Calculated properties

Task: estimate the transition-state theory on r2SCAN+rVV10 result for the reaction O-[C8H11O2Si]* + Hf(NMe2)4 → O-Hf(NMe2)3* + [C8H11O2Si]NMe2 (Hf(NMe2)4 = tetrakis(dimethylamido)hafnium) at a full inhibitor layer of trimethoxy(phenyl)silane (bound by SiPh(OMe)3 + H* → SiC8H11O2* + CH4O; 2.1 per nm²) on amorphous SiO2 with 4.1 OH per nm² (1.45 nm² cell, gas at 10 Pa) (remark: not checked against measurements; one patch of a glass that a learned potential made; the slab has a lower form; with estimated vibrations).
Answer: log10 of the net turnover frequency in s⁻¹ at 150 °C, neglecting competing reactions -13.9, log10 of the net turnover frequency in s⁻¹ at 250 °C, neglecting competing reactions -12.6 and log10 of the net turnover frequency in s⁻¹ at 350 °C, neglecting competing reactions -11.7